First-principles data

bare W(100), one impact of a neutral 8 eV He atom, incident along the normal, on a line that passes 1.18 Å from W at the top and 1.79 Å from W at the top, slab at 0 K by r2SCAN molecular dynamics (remark: one trajectory, not a mean) -> kinetic energy of the atoms that stay (at the run's end, after 115 fs) 0.18 eV, gain in potential energy (at the run's end, after 115 fs) 0.37 eV, energy carried off by the damping that stands for the surrounding solid (at the run's end, after 115 fs) 0.03 eV
Si(100)-(2×1), with one F on each dimer atom, one impact of a neutral 25 eV Ar atom, incident along the normal, aimed at a point 0.1 Å from the middle of the widest gap between the top atoms, on a line that passes 1.89 Å from Si 1.2 Å below the top and 0.15 Å from Si 2.5 Å below the top, slab at 0 K by r2SCAN molecular dynamics (remark: the slab is thin for this impact; one trajectory, not a mean) -> kinetic energy of the atoms that stay (at the run's end, after 556 fs) 2.46 eV, gain in potential energy (at the run's end, after 556 fs) 11.04 eV, energy carried off by the damping that stands for the surrounding solid (at the run's end, after 556 fs) 11.25 eV